Computed values

Si(100)-(2×1) with H-Si-Si-H surface dimers, reaction Si-H* + CoCp2 → Si-Co(C5H5)* + CpH (ligand exchange on a hydrogen-ended surface), 1.18 nm² simulation cell | HSE06-D3(BJ)//r2SCAN+rVV10 (remark: not checked against measurements; a spin crossing wasn't calculated; its electronic state is in doubt) | forward reaction barrier from the adsorbed state: 1.04 eV | transition-state energy relative to the separated reactants: 0.44 eV | reverse reaction barrier measured from an intermediate: 0.23 eV | energetic span of the reaction path, desorption included (largest rise from any state to a later one): 1.19 eV
bare TiN(100), reaction [C5H4N]* + Ru(tmm)(CO)3 → [C5H4N]Ru(tmm)(CO)2* + CO (Ru(tmm)(CO)3 = tricarbonyl(trimethylenemethane)ruthenium) at a full inhibitor layer of pyridine (bound by pyridine → C5H4N* + ½ H2; 4.5 per nm²), 1.78 nm² cell | rev-vdW-DF2//r2SCAN+rVV10 (remark: not checked against measurements; from a constrained structure, not a true saddle; its electronic state is in doubt) | transition-state energy relative to the adsorbed state: 6.85 eV
Nb(110) with 0.8 Cl/nm² on the terrace, etch step *NbCl3 + *Cl → NbCl4(g) (the Nb is an adatom, and takes Cl from the terrace), in-plane supercell area: 1.23 nm2 | r2SCAN+rVV10 (remark: not checked against measurements; a higher saddle may lie on the way) | ΔE‡: 0.44 eV | E_a,rev (from the adsorbed products): 0.05 eV
non-crystalline SiO₂ with 4.1 surface OH groups per square nanometer, reaction O-H* + Ru(EtCp)(dmpd) → O-Ru(EtCp)* + Hdmpd (Ru(EtCp)(dmpd) = (2,4-dimethylpentadienyl)(ethylcyclopentadienyl)ruthenium), 1.45 nm² periodic slab model | rev-vdW-DF2//r2SCAN+rVV10 (remark: r2SCAN+rVV10 missed its lab check on barriers; an approximate top, which may be no true saddle; one patch of a glass that a learned potential made; the slab has a lower form) | transition-state energy relative to the adsorbed state: 0.62 eV | transition-state energy relative to the separated reactants: -0.50 eV
hydroxylated monoclinic HfO2(001), with 7.6 bridging OH per nm², reaction O-HfCl3* + H2O → O-HfCl2(OH)* + HCl (co-reactant's ligand exchange; following O-H* + HfCl4 → O-HfCl3* + HCl; the grafted Hf is bonded to two O and one OH of the surface; one surface proton has also moved), 1.06 nm² cell | HSE06-D3(BJ)//r2SCAN+rVV10 (remark: r2SCAN+rVV10 missed its lab check on barriers; a higher saddle may lie on the way; a lower path may exist; no saddle was found; the barrier may be largely the molecule's release from another site) | forward reaction barrier from the adsorbed state: 1.59 eV
OH-covered wurtzite CoO(0001) (5.7 bridging OH/nm²) as a model for the native oxide on Co, reaction pyridine → C5H4N* + H* (by C-H scission), 1.40 nm² periodic slab model | r2SCAN+rVV10 (remark: this method missed its lab check on barriers; a lower path may exist; includes a rearrangement of the surface; other bonds change too) | transition-state energy relative to the adsorbed state: 1.05 eV
H-terminated 4H-SiC(0001), reaction SiHCl(g) + H* → SiH2Cl* (insertion in a surface bond) at a surface Si atom, 0.98 nm² simulation cell | HSE06-D3(BJ)//r2SCAN+rVV10 (remark: not checked against measurements) | forward reaction barrier from the adsorbed state: 0.14 eV | transition-state energy relative to the separated reactants: -0.49 eV | reverse reaction barrier: 1.72 eV
fluorine-terminated (110) face of rutile SnO₂ with 4.7 bridging and 4.7 singly coordinated F per nm², etch step *SnF + *O + HF(g) + H2O(g) → *SnF-F + *O-H + H2O(g) (HF splitting its H-F bond over SnF and O, with H2O as the proton's relay), in-plane supercell area: 1.29 nm2 | HSE06-D3(BJ)//r2SCAN+rVV10 (remark: not checked against measurements; a barrierless path may exist; a higher saddle may lie on the way; sensitive to the slab's thickness; the products lie above the transition state; the saddle covers only a later part of the step) | activation barrier from the start of the path: 0.21 eV | transition-state energy relative to the separated reactants: -0.86 eV
AlN(0001) slab in which three of every four top aluminum atoms carry NH₂ and the fourth carries NH₃, reaction Mo(MeCp)(CO)2(NO) → Mo(MeCp)(CO)(NO)* + CO (Mo(MeCp)(CO)2(NO) = dicarbonyl(methylcyclopentadienyl)(nitrosyl)molybdenum), 1.00 nm² periodic slab model | HSE06-D3(BJ)//r2SCAN+rVV10 (remark: r2SCAN+rVV10 missed its lab check on barriers; the polar slab has an unscreened field) | transition-state energy relative to the adsorbed state: 1.72 eV | transition-state energy relative to the separated reactants: 0.98 eV
beta-Si₃N₄ (0001) with 6.0 OH and 6.0 NH groups per nm², reaction O-H* + Mo(C6H6)2 → O-Mo(C6H6)(C6H6·H)*, 1.50 nm² periodic slab model | r2SCAN+rVV10 (remark: this method missed its lab check on barriers; a lower path may exist; the slab has a lower form) | transition-state energy relative to the adsorbed state: 1.58 eV
clean W(110) surface, reaction Zr(NMe2)4 → C8H23N4Zr* + H* (by C-H scission; Zr(NMe2)4 = tetrakis(dimethylamido)zirconium), 1.13 nm² periodic slab model | RPBE//r2SCAN+rVV10 (remark: r2SCAN+rVV10 missed its lab check on barriers) | transition-state energy relative to the adsorbed state: 0.41 eV | transition-state energy relative to the separated reactants: 0.09 eV
amorphous Al2O3 with 7.2 OH per nm², carrying the product of Mo(C6H6)2 → Mo(C6H6)* + C6H6, reaction Mo(C6H6)* + H2 → Mo(H2)* + C6H6 (with the co-reactant's H-H bond parted), 1.11 nm² cell | optB88-vdW//r2SCAN+rVV10 (remark: not checked against measurements; a higher saddle may lie on the way; a lower path may exist; a spin crossing wasn't calculated; one patch of a glass that a learned potential made; the precursor's own reaction is doubtful; the products lie above the transition state; the slab has a lower form) | transition-state energy relative to the adsorbed state: 0.52 eV | transition-state energy relative to the separated reactants: 0.22 eV
amorphous Ta2O5 with 4.7 OH per nm², reaction O-H* + MoCl5 → O-MoCl4* + HCl at a full inhibitor layer of butanethiol (bound by BuSH + OH* → C4H9S* + H2O; 3.1 per nm²), 1.27 nm² cell | r2SCAN+rVV10 (remark: not checked against measurements; from a constrained structure, not a true saddle; one patch of a glass that a learned potential made; the reference layer relaxed to a lower form; the slab has a lower form) | transition-state energy relative to the adsorbed state: 0.89 eV
H-covered Ge(110), reaction GeCl2(g) + H* → GeHCl2* (insertion in a surface bond) at a surface Ge atom, 1.36 nm² simulation cell | r2SCAN+rVV10 (remark: not checked against measurements) | forward reaction barrier from the adsorbed state: 1.17 eV | transition-state energy relative to the separated reactants: 0.55 eV | reverse reaction barrier: 1.68 eV
clean Si0.5Ge0.5(001)-2×1, strained to the lattice of Si (−2.0%), reaction SiH3CH3(g) → SiH2CH3* + H* (dissociative adsorption; SiH2CH3 goes to the Si atom and H to the Ge atom) at the two atoms of one dimer (bare Si and bare Ge), 2.36 nm² cell | rev-vdW-DF2//r2SCAN+rVV10 (remark: r2SCAN+rVV10 missed its lab check on barriers; one random arrangement of the alloy) | forward reaction barrier from the adsorbed state: 0.61 eV | transition-state energy relative to the separated reactants: 0.19 eV | reverse reaction barrier: 1.83 eV | overall energy barrier (largest rise from any state to a later one): 0.61 eV
amorphous Si₂N₂O with NH₂, OH and NH surface densities of 1.7, 3.4 and 3.4 nm⁻², respectively, etch step (*N)(*O)2Si(NH2) + HF(g) + H2O(g) → (*N)(*O)2SiF + H2O(g) + NH3(g) (HF replacing NH2, with H2O as the proton's relay), at the silicon atom that originally has 1.63 and 1.64 Å Si-O bonds and 1.71 and 1.72 Å Si-N bonds, losing the 1.71 Å bond, 1.18 nm² per cell | rev-vdW-DF2//r2SCAN+rVV10 (remark: r2SCAN+rVV10 missed its lab check on barriers; its edge-sharing tetrahedra may be unusually reactive; one patch of a glass that a learned potential made; one site of one small amorphous model; the surface is metastable, as it has a lower form) | ΔE‡ relative to the adsorbed reactants: 0.40 eV | transition-state energy relative to the separated reactants: -0.98 eV | reverse barrier height measured from the adsorbed product state: 1.04 eV | overall reaction barrier, taken as the greatest climb from any state to a later one on the energy profile including desorption: 1.19 eV
clean Si₀.₇₅Ge₀.₂₅(001)-(2×1) at the in-plane lattice constant of Si (−1.0% strain), reaction PH3(g) → PH2* + H* (dissociative adsorption) at the two atoms of one dimer (bare Si and bare Si), 2.36 nm² simulation cell | rev-vdW-DF2//r2SCAN+rVV10 (remark: r2SCAN+rVV10 missed its lab check on barriers; one random arrangement of the alloy) | forward reaction barrier from the adsorbed state: 0.86 eV | transition-state energy relative to the separated reactants: -0.36 eV | reverse reaction barrier: 1.70 eV
pristine (101) facet of anatase TiO₂, etch step *TiF + HF(g) → *TiF-F + H (on 1 O) (HF splitting its H-F bond; once the site has reacted with 1 HF), in-plane supercell area: 1.16 nm2 | rev-vdW-DF2//r2SCAN+rVV10 (remark: not checked against measurements) | intrinsic barrier from the adsorbed state: 0.87 eV | transition-state energy relative to the separated reactants: 0.19 eV | E_a,rev: 0.02 eV